Computed values

r2SCAN+rVV10 run on SiHMe3 adsorbed on amorphous SiO2 with 4.1 OH per nm², coverage 0.69 per nm², intact (remark: this method missed its lab check; one small patch, and a learned potential made the glass; the surface is metastable, as it has a lower form) finished: E_ads (negative for stable adsorption) = -0.65 eV
HSE06-D3//r2SCAN+rVV10 run on NF3 on an a-HfO2 surface with an OH density of 6.7 nm⁻², coverage 0.84 per nm², intact (remark: not checked against measurements; one small patch, and a learned potential made the glass) finished: E_ads (negative for stable adsorption) = -0.35 eV
ωB97M-V//r2SCAN+rVV10 run on AlEt3 adsorbed on amorphous Al2O3 with 7.2 OH per nm², coverage 0.90 per nm², intact (remark: not checked against measurements; one small patch, and a learned potential made the glass; counts from the monomer, though the vapour can be largely dimers; the surface is metastable, as it has a lower form) finished: E_ads (negative for stable adsorption) = -2.03 eV
rev-vdW-DF2//r2SCAN+rVV10 run on SiH(NMe2)3 adsorbed on Si(111), with one CH3 on each top Si atom, coverage 0.87 per nm², intact (remark: not checked against measurements) finished: E_ads (negative for stable adsorption) = -0.44 eV